Computed values

[GGA-PBEsol] H-saturated Si(100)-2×1 (two H per dimer, one on each Si), band of the Si-H stretch of SiH bonded to three Si (the higher in wavenumber of 2 such; 2 modes per cell) at the reacting site after the step Si-H* + Mo(NtBu)2(NMe2)2 → Si-Mo(NtBu)2(NMe2)* + HNMe2, lateral cell size 1.2 nm² (remark: the product may have lower forms): harmonic wavenumber (intensity-weighted mean) = 2112 cm-1
[GGA-PBEsol] clean Mo(110), band of the in-plane vibration of H bonded to three Mo (mixed with the up-and-down vibration of H bonded to three Mo; the 2nd highest in wavenumber of 3 such; one mode per cell) at the reacting site after the step SiH3* → SiH2* + H* (earlier: SiH4 dissociates at its bond to H), lateral cell size 1.1 nm² (remark: such values missed their lab check in r2SCAN+rVV10; the product may have lower forms): harmonic wavenumber = 845 cm-1
[PBEsol at r2SCAN's lattice] wurtzite GaN (P63mc), Fe on Ga's site next to interstitial Be, charge 0, Cs symmetry, local vibrational mode: the highest of 4 found about its light atoms: harmonic wavenumber = 939 cm-1
[PBEsol at r2SCAN's lattice] 4H-SiC, complex of a boron dopant on a silicon site and an oxygen dopant on a carbon site (BSi–OC), 4H polytype, charge +1, Cs symmetry, local vibrational mode: the 2nd highest of 2, mostly of atoms other than the defect's B and O, in a phonon gap (remark: its lab check passed, but had no case like this): harmonic wavenumber = 692 cm-1
[rev-vdW-DF2] β-Si3N4(0001) with 6.0 NH2 and 6.0 NH per nm², band of the Si-N stretch of NH2 bonded to Si (mixed with the motion of the slab's own bonds; rock of NH2 bonded to Si; 8 modes per cell) at the reacting site after the step N-H* + MoCl5 → N-MoCl4* + HCl, 1.5 nm² cell (remark: such values missed their lab check in r2SCAN+rVV10; other bonds also changed, which the equation doesn't show; the product may have lower forms): harmonic wavenumber (intensity-weighted mean) = 859 cm-1
[rev-vdW-DF2] α-cristobalite SiO2(101) with 4.9 single silanols per nm², band of the Si-O stretch of OH bonded to Hf and Si (mixed with the torsion of OH bonded to Si; 2 modes per cell) at the reacting site before the step Hf-O-H* + SiCl4 → Hf-O-SiCl3* + HCl (earlier: HfCl4 binds at O-H and loses Cl as HCl, then H2O replaces the grafted group's Cl with OH, releasing HCl (three times)), 1.6 nm² cell (remark: such values missed their lab check in r2SCAN+rVV10): harmonic wavenumber (intensity-weighted mean) = 821 cm-1
[RPBE at r2SCAN's lattice] monoclinic Ga2O3, complex of a lithium dopant on a gallium site and a silicon dopant on a gallium site (LiGa–SiGa), charge +1, at a 4-fold site of Ga, C1 symmetry, local vibrational mode: the 2nd highest of 3, mainly a stretch of O-Si (remark: its lab check passed, but had no case like this; may lie within the host's longitudinal optical band): harmonic wavenumber = 842 cm-1
[PBEsol at r2SCAN's lattice] zinc-blende InP (F-43m), complex of a nitrogen dopant on a phosphorus site and a silicon dopant on an indium site (NP–SiIn), charge +1, C3v symmetry, local vibrational mode: the highest of 6, mainly a stretch of Si-N: harmonic wavenumber (64-site cell, one k-point) = 615 cm-1
[PBEsol at r2SCAN's lattice] hexagonal La2O3, aluminum dopant on a lanthanum site (AlLa), charge -1, Cs but nearly C3v symmetry, local vibrational mode: the 3rd highest of 4, mostly of atoms other than the defect's Al (remark: its lab check passed, but had no case like this): harmonic wavenumber = 636 cm-1
[GGA-PBEsol] clean Cu(111), band of the rock of CH3 bonded to Si (mixed with the antisymmetric Si-C stretch of CH3 bonded to Si; the 2nd highest in wavenumber of 3 such; 2 modes per cell) at the reacting site after the step SiMe3(NMe2) → SiMe3* + NMe2*, lateral cell size 0.9 nm² (remark: such values missed their lab check in r2SCAN+rVV10; the product may have lower forms): harmonic wavenumber (intensity-weighted mean) = 695 cm-1
[GGA-PBEsol] hydroxylated monoclinic ZrO2(001) slab carrying 7.5 bridging OH groups per square nanometer, band of the O-H stretch of hydrogen-bonded OH bonded to two Zr (3 modes per cell) at the reacting site before the step O-H* + SiMe3(NMe2) → O-SiMe3* + HNMe2, lateral cell size 1.1 nm² (remark: such values missed their lab check in r2SCAN+rVV10): harmonic wavenumber (intensity-weighted mean) = 3313 cm-1
[rev-vdW-DF2] amorphous InGaZnO4 with a surface OH density of 6.9 nm⁻², band of the O-H stretch of OH bonded to Ga and In (one mode per cell) at the reacting site before the step O-H* + WF6 → O-WF5* + HF, lateral cell size 1.2 nm² (remark: such values missed their lab check in r2SCAN+rVV10; one small patch, and a learned potential made the glass): harmonic wavenumber = 3644 cm-1
[PBEsol at r2SCAN's lattice] zinc-blende GaP (F-43m), complex of a hydrogen interstitial defect and a hydrogen interstitial defect (H(i)–H(i)), charge 0, D2d symmetry, local vibrational mode: the 2nd highest of 3, mainly a rattling of the whole H2 molecule, 2-fold degenerate: harmonic wavenumber (64-site cell, one k-point) = 785 cm-1
[HSE06 at r2SCAN's lattice] CaF2 (Fm-3m), Na on Ca's site next to interstitial H, charge 0, C2v symmetry, local vibrational mode: the 3rd highest of 4, a bend or wag of H across its bonds to F and F: harmonic wavenumber = 1134 cm-1
[GGA-PBEsol] clean Si0.5Ge0.5(001)-2×1, band of the Si-H stretch of SiH bonded to two Ge and Si (one mode per cell) at the reacting site after the step Si2H6(g) → Si2H5* + H* (at the two atoms of one dimer (bare Si and bare Si)), lateral cell size 2.5 nm² (remark: the product may have lower forms): harmonic wavenumber = 2085 cm-1
[GGA-PBEsol] clean Ir(111), band of the bend of CH bonded to two C and Ir (mixed with the bend of CH bonded to two C and Pt; C-C stretch of CH bonded to two C and Pt; the highest in wavenumber of 6 such; one mode per cell) at the reacting site after the step Pt(MeCp)Me3 → Pt(MeCp)Me2* + Me*, lateral cell size 1.0 nm² (remark: such values missed their lab check in r2SCAN+rVV10; other bonds also changed, which the equation doesn't show; the product may have lower forms): harmonic wavenumber = 1236 cm-1